DFT results

rhombohedral ordered Mg<sub>0.5</sub>Hg<sub>0.5</sub>Te (space group R3m), (11-20) face, slab thickness = 6.9 Å
functional: r2SCAN meta-GGA
nearest-neighbor distance averaged over all atoms: 2.765 Å
extent of the slab's atomic coordinates along the surface normal: 5.085 Å
shortest interatomic distance: 2.739 Å

orthorhombic CaCuPt<sub>4</sub> (space group Cmmm)
functional: GGA-PBEsol
density of states within about 0.4 eV of the Fermi energy: 0.738 states/eV per atom
energy of mixing ΔE<sub>mix</sub> (reference states: CaCu<sub>5</sub> and CaPt<sub>5</sub>, both in space group P6/mmm): -33.09 meV atom⁻¹

delta-MoN (space group P63mc), neutral N vacancy (site 2 of 2), 32-atom cell, Mo-rich
functional: DFT-LDA
energy of formation: 0.8 eV

Zn3SeTe2 (space group P3m1)
functional: PET-OMAD-S (machine-learned potential)
mean atomic volume: 26 A^3/atom